First-principles data

| Compound | Space group | System | Theory | Remark | Result |
|---|---|---|---|---|---|
| Sn$_2$AsTe(11-20) surface | R-3m | thickness t = 4.2 Å | v2-sregTM | - | E$_{vac}$ − E$_F$ 4.70 eV |
| La3SnO2 | I4/mmm | neutral La interstitial, 30-atom cell, from the pure elements | HSE | doubtful: it includes the strain energy of another functional's geometry | formation enthalpy 3.61 eV |
| CoNi4Cu | P4/mmm | (101) surface, 9.6 Å film | GGA-PBEsol | - | E$_{vac}$ − E$_F$ 4.70 eV |
| Ba$_2$Mg$_6$Ge$_3$ | P-62m | - | GGA-PBEsol | - | electronic density of states near the Fermi level (within about 0.4 eV) 0.392 states/eV per atom |
| Co$_4$Ni | Immm | - | HSE12s | doubtful: the cells may be in different spin or electronic states, so their differences needn't come from the stated change | magnetic moment per atom 1.82 μB/atom |
| MgO$_8$Cl$_2$ | P2$_1$/c | neutral vacant O site (site 1 of 4), 44-atom simulation cell, with respect to the elemental phases | GGA-PBEsol | - | formation enthalpy 0.77 eV |
| CaPt$_7$Bi$_2$P$_2$ | I4/mmm | - | HSEsol | - | electronic density of states near the Fermi level (within about 0.4 eV) 0.289 states/eV per atom |
| InGa$_2$P$_2$Sb(010) surface | Cm | thickness t = 8.2 Å | r²SCAN | - | E$_{vac}$ − E$_{CBM}$ 3.93 eV |
| Sr2CoGe2O7 | P-421m | neutral O vacancy (next to 2 Ge), 48-atom cell | r2SCAN+rVV10 | - | total spin magnetic moment of the cell 12 μB; largest on-site spin moment 2.542 μB |
| FrKCl$_2$ | R-3m | neutral vacant Cl site, supercell of 28 atoms | HISS | - | theoretical maximum gap around the Fermi energy 5.226 eV; theoretical occupied-unoccupied gap 0.227 eV; total spin magnetic moment of the cell 1 μB; largest on-site spin moment 0.028 μB |
| Ta$_2$VPd$_9$ | P4/mmm | neutral vacant Ta site, 24-atom simulation cell, with respect to the elemental phases | PET-OMat-S (machine-learned potential) | not the ground state | formation enthalpy 1.01 eV |
| ScZrGa$_4$(010) surface | Imm2 | thickness t = 6.6 Å | r2SCAN+SOC | - | electronic density of states near the Fermi level (within about 0.2 eV) 0.538 states/eV per atom |
| sodium cyanamide (Na$_2$CN$_2$) | C2/m | (010) face, thickness t = 4.9 Å | HISS | - | VBM depth below vacuum 5.41 eV |
| Sc$_2$Ti$_2$Sn$_2$N(001) surface | I4/mmm | thickness t = 7.4 Å | TASK | - | E$_{vac}$ − E$_F$ 3.03 eV |
| TaMo$_7$ | P4/mmm | neutral vacant Mo site (site 4 of 4), 32-atom supercell, Ta-rich conditions | r2SCAN+SOC | doubtful: it includes the strain energy of another functional's geometry | formation enthalpy 3.34 eV |
| ZrAu$_2$(110) surface | I4/mmm | thickness t = 7.5 Å | DFT-LDA | - | E$_{vac}$ − E$_F$ 4.49 eV |